With r2SCAN meta-GGA, we obtain for a (001) slab of MgKAs (P4/nmm, No. 129) an ionisation energy of 2.08 eV. With r²SCAN+U, we obtain for a (110) slab of MnNiCuO4 (P4322, No. 95) an ionisation energy of 5.57 eV. Calculations on a (010) slab of CuLi2F4 (Pc, No. 7) with r2SCAN meta-GGA yield an ionisation energy of 7.03 eV. With r2SCAN meta-GGA, we obtain for the (01-11) surface of Y2O2Se (P-3m1) an ionisation energy of 4.92 eV. With r2SCAN meta-GGA, we obtain for a (101) slab of Nb3CaO6 (Immm, No. 71) an ionisation energy of 3.22 eV. Calculations on the (110) surface of MgIn2GeN4 (Pmn21) with r²SCAN+rVV10 yield an ionisation energy of 5.02 eV. With r²SCAN+rVV10, we obtain for a (001) slab of Bi3B5O12 (Pnma, No. 62) an ionisation energy of 8.29 eV. Calculations on a (110) slab of InCd2AgS4 (Pmn21, No. 31) with r²SCAN+rVV10 yield an ionisation energy of 6.05 eV. Calculations on the (111) surface of LaYO3 (Ibca) with r2SCAN meta-GGA yield an ionisation energy of 5.06 eV. With r²SCAN+rVV10, we obtain for a (210) slab of CO (Pnma, No. 62) an ionisation energy of 9.09 eV. Calculations on a (001) slab of Cu3As2O8 (P-1, No. 2) with r2SCAN meta-GGA yield an ionisation energy of 6.99 eV. With r2SCAN meta-GGA, we obtain for the (0001) surface of Li2TiN2 (P-3m1) an ionisation energy of 2.07 eV.